- BaCu2SnSe4 (space group Ama2): r2SCAN, averaged at 300 K mean hole effective mass m_h* 1.49 m_0
- TlZnS₂ (space group P-3m1, trigonal): r2SCAN+rVV10, averaged at 300 K mean hole effective mass m_h* 0.58 m_0
- Mn₃SeS₂ (space group I4/mmm, tetragonal): r2SCAN+rVV10, averaged at 300 K mean hole effective mass m_h* 0.38 m_0
- strontium zincate (space group Pnma, orthorhombic): r2SCAN, averaged at 300 K mean hole effective mass m_h* 2.20 m_0
- NaMgP (space group Pnma, orthorhombic): r2SCAN, averaged at 300 K mean hole effective mass m_h* 1.19 m_0
- NaCa₃Ag₂Sb₃ (space group Amm2, orthorhombic): a calculation of effective masses (r2SCAN on HSE06's structure, without spin-orbit coupling) mean hole effective mass m_h* 0.21 m_0, electron density-of-states effective mass 0.22 m_0, minimum directional electron effective mass 0.17 m_0, electron effective mass in the heaviest direction 0.46 m_0, splitting between the lowest and next conduction bands at the conduction band minimum 0.45 eV, hole density-of-states effective mass 0.29 m_0
- Li₄AgCl₅ (space group R-3m, rhombohedral): r2SCAN+rVV10, averaged at 300 K mean hole effective mass m_h* 5.71 m_0
- lithium tetrabromogallate (space group P2₁/c, monoclinic): r2SCAN+rVV10, averaged at 300 K mean hole effective mass m_h* 4.49 m_0